DFT results

* magnesium zinc oxide (MgZnO$_{2}$) [Pmc2$_{1}$], $\mathrm{Va_{Mg}}^{0}$ defect, 32-atom cell, from the pure elements: vdW-DF-C09 (remark: doubtful: it includes the strain energy of another functional's geometry) E$_{f}$ 8.77 eV
* Zr$_{2}$CN [P4/mmm], $\mathrm{Va_{N}}^{0}$ defect (site 2 of 2), 48-atom cell, from the pure elements: DFT (PBE) E$_{f}$ 3.03 eV
* copper tin oxide (CuSnO$_{2}$) [Pm], $\mathrm{Va_{Sn}}^{0}$ defect (site 2 of 3), 24-atom cell, from the pure elements: DFT (PBE) (remark: doubtful: it includes the strain energy of another functional's geometry) E$_{f}$ 1.73 eV
* Sn$_{2}$GeSi$_{7}$ [Imm2], $\mathrm{Ge_{Si}}^{0}$ defect (site 4 of 7), 30-atom cell, from the pure elements: PET-MAD-S 1.6 (machine-learned potential) E$_{f}$ -0.04 eV
* 2H-SnS$_{2}$ [P$\bar{3}$m1], $\mathrm{Sn_{S}}^{0}$ defect, under +1% of biaxial strain in the (0001) plane, 27-atom cell, Sn-rich: PBE+D3(BJ) E$_{f}$ 1.34 eV
* HfSiO$_{4}$ [F$\bar{4}$3m], $\mathrm{Va_{O}}^{0}$ defect, 24-atom cell, from the pure elements: r2SCAN meta-GGA (remark: doubtful: it includes the strain energy of another functional's geometry) E$_{f}$ 6.45 eV
* BaSe3 [P-421m], neutral Se vacancy (6-fold site), 32-atom cell, Se-rich: PET-OMAD-S (machine-learned potential) E$_{f}$ 0.81 eV
* potassium chloride (KCl) [Immm], $\mathrm{Va_{K}}^{0}$ defect, under -1% of biaxial strain in the (110) plane, 32-atom cell, Cl-rich: DFT (PBE) E$_{f}$ 1.09 eV
* cesium potassium thallium oxide (CsKTl$_{2}$O$_{2}$) [P$\bar{1}$], $\mathrm{Cs_{i}}^{0}$ defect, 36-atom cell, from the pure elements: DFT-LDA (remark: doubtful: it includes the strain energy of another functional's geometry) E$_{f}$ 0.74 eV
* zinc blende SnGe, $\mathrm{Va_{Ge}}^{0}$ defect, 32-atom cell, Sn-rich: PET-MAD-S 1.6 (machine-learned potential) E$_{f}$ 1.81 eV
* lead zirconium titanium oxide (Pb$_{3}$ZrTi$_{2}$O$_{9}$) [Cm], $\mathrm{Va_{Pb}}^{0}$ defect (5-fold site), 30-atom cell, from the pure elements: DFT (PBEsol) E$_{f}$ 4.75 eV
* WMoS$_{3}$Se [P3m1], $\mathrm{Va_{S}}^{0}$ defect (site 2 of 6), 36-atom cell, from the pure elements: DFT-LDA (remark: doubtful: it includes the strain energy of another functional's geometry) E$_{f}$ 3.78 eV
* scheelite ZrGeO$_{4}$, $\mathrm{Va_{O}}^{0}$ defect, 24-atom cell, from the pure elements: DFT-LDA (remark: doubtful: it includes the strain energy of another functional's geometry) E$_{f}$ 4.35 eV
* C15 Laves phase TaV$_{2}$, $\mathrm{H_{i}}^{0}$ defect, 24-atom cell, V-rich: r²SCAN+SOC (remark: doubtful: it includes the strain energy of another functional's geometry) E$_{f}$ -0.74 eV
* SiO$_{2}$ [P1], $\mathrm{Va_{O}}^{0}$ defect (site 4 of 8), 24-atom cell, O-rich: SevenNet-0 (machine-learned potential) E$_{f}$ 5.71 eV
* SnPtS4 [P2/m], neutral S interstitial, 24-atom cell, from the pure elements: rev-vdW-DF2 (remark: doubtful: it includes the strain energy of another functional's geometry) E$_{f}$ 2.15 eV
* hafnium tantalum niobium nitride (HfTaNbN$_{3}$) [P2$_{1}$/m], $\mathrm{Va_{Nb}}^{0}$ defect, 24-atom cell, from the pure elements: AM05 (remark: doubtful: it includes the strain energy of another functional's geometry) E$_{f}$ 0.96 eV
* niobium germanide (NbGe$_{2}$) [P3$_{2}$12], $\mathrm{Nb_{Ge}}^{0}$ defect, 27-atom cell, Nb-rich: PET-MAD-S 1.6 (machine-learned potential) E$_{f}$ 0.44 eV
* Al-Cu compound Al$_{2}$Cu [P$\bar{3}$m1], $\mathrm{Cu_{Al}}^{0}$ defect, 27-atom cell, Al-rich: LAK (remark: doubtful: it includes the strain energy of another functional's geometry) E$_{f}$ 0.31 eV
* BiInO3 [R32], neutral In-on-Bi antisite, 30-atom cell, from the pure elements: DFT (PBEsol) E$_{f}$ -1.13 eV
* WGeSi [I4mm], $\mathrm{W_{Ge}}^{0}$ defect, 27-atom cell, from the pure elements: PET-OMat-S (machine-learned potential) E$_{f}$ 1.82 eV
* indium aluminum nitride (InAl$_{2}$N$_{3}$) [Cm], $\mathrm{Va_{Al}}^{0}$ defect (site 2 of 4), 36-atom cell, from the pure elements: PBEsol+D3 (remark: doubtful: it includes the strain energy of another functional's geometry) E$_{f}$ 9.54 eV
* niobium molybdenum tin sulfide (NbMo$_{2}$SnS$_{8}$) [P$\bar{6}$m2], $\mathrm{Va_{Mo}}^{0}$ defect, 36-atom cell, from the pure elements: PET-MAD-S 1.6 (machine-learned potential) (remark: doubtful: it includes the strain energy of another functional's geometry) E$_{f}$ 6.22 eV
* yttrium scandium indium nitride (YSc$_{2}$In$_{2}$N$_{5}$) [Cm], $\mathrm{Va_{Sc}}^{0}$ defect (site 2 of 2), 30-atom cell, from the pure elements: DFT (PBE) (remark: doubtful: it includes the strain energy of another functional's geometry) E$_{f}$ 8.87 eV